Calculated properties

initial complex formed between SiCl(CH3)3 and GeH2 in the gas phase en route to the insertion product CH3Si(CH3)2GeH2Cl, spin singlet
functional: ωB97X-D3(BJ)
Si–Cl distance (bond broken in the reaction): 2.12 Å
Si–Cl Mayer BO (bond cleaved in the reaction): 0.91
Si-Ge internuclear distance for the bond formed in going from reactants to products: 3.84 Å
Mayer bond order of the Si–Ge bond formed in the reaction: 0.03
Ge-Cl internuclear distance for the bond formed in going from reactants to products: 2.62 Å
Mayer bond order of the Ge–Cl bond formed in the reaction: 0.32

TS(RuOF4 + SiH2Cl2 → Ru(SiH2ClO)ClF4, gas-phase addition), reaction path with spin multiplicity 1
functional: ωB97X-D3(BJ)
remark: spin-contaminated
length of the breaking Si–Cl bond: 2.35 Å
MBO(Si–Cl) for the breaking bond: 0.62
r_Ru–Cl (forming bond): 2.43 Å
BO_Mayer(Ru–Cl) of the forming bond: 0.70
r_Si–O (forming bond): 1.93 Å
BO_Mayer(Si–O) of the forming bond: 0.52

transition state of the gas-phase addition WO2Cl2 + SiCl(CH3)3 → WO(Si(CH3)3(O))Cl3, reaction path with spin multiplicity 1
functional: ωB97X-D3(BJ)
length of the breaking Si–Cl bond: 2.45 Å
MBO(Si–Cl) for the breaking bond: 0.52
r_W–Cl (forming bond): 2.48 Å
BO_Mayer(W–Cl) of the forming bond: 0.58
r_Si–O (forming bond): 2.00 Å
BO_Mayer(Si–O) of the forming bond: 0.48